First-principles data

Within DFT-r2SCAN, a neutral W self-interstitial in AgBiW₂O₈ (silver bismuth tungstate) (space group #12) (24-atom supercell, referenced to the pure elements) is found to have an E_form of 4.08 eV.
Within PET-OMat-S (machine-learned potential), a neutral Al monovacancy (site 4 of 6) in Al₈As₃Sb₅ (space group #6) (64-atom supercell, referenced to the pure elements) is found to have an E_form of 2.47 eV.
A neutral Y monovacancy in Y₂IrRh₃Ge₄ (space group #115) (30-atom supercell, referenced to the pure elements) was studied in DFT-r2SCAN, where its E_form equals 3.92 eV.
Within DFT-PBEsol, a neutral Pd monovacancy (site 2 of 4) in Mg₂TaPd₉ (space group #123) (24-atom supercell, referenced to the pure elements) is found to have an E_form of 1.43 eV.
Within DFT-PBEsol, a neutral Mg monovacancy (site 1 of 2) in Mg₂Zn₄S₅Se (space group #8) (36-atom supercell, referenced to the pure elements) is found to have an E_form of 5.50 eV.
Within rev-vdW-DF2, a neutral Sn vacancy in SnSiGe2 (space group P-4m2) (32-atom cell, from the pure elements) (remark: doubtful: it includes the strain energy of another functional's geometry) is found to have an E_form of 1.37 eV.
Within MACE-MPA-0 (machine-learned potential), a neutral Y monovacancy in NaYP₂S₆ (space group #2) (40-atom supercell, referenced to the pure elements) is found to have an E_form of 7.50 eV.
Within DFT-PBEsol, a neutral As vacancy (site 2 of 3) in Ga7P2As5 (space group I-4m2) (28-atom cell, from the pure elements) is found to have an E_form of 2.77 eV.
A neutral C-on-Si antisite in Sc2Mn2CSi2 (space group I4/mmm) (35-atom cell, from the pure elements) was studied in DFT-PBEsol, where its E_form equals 2.59 eV.
Neutral antisite Zn on the As sublattice (5-fold site) in Ba₂Pd₄ZnAs₃ (space group #115) (30-atom supercell, referenced to the pure elements) was studied in SevenNet-0 (machine-learned potential), where its E_form equals 0.42 eV.
Within DFT-r2SCAN, a neutral F interstitial in In2GaAl3Sb6 (space group P-4m2) (24-atom cell, from the pure elements) is found to have an E_form of -2.88 eV.
Within DFT-HSE06, a neutral Ti monovacancy (site 3 of 4) in Ti₅Nb₃C₄ (space group #8) (24-atom supercell, referenced to the pure elements) (remark: doubtful: it includes the strain energy of another functional's geometry) is found to have an E_form of 4.48 eV.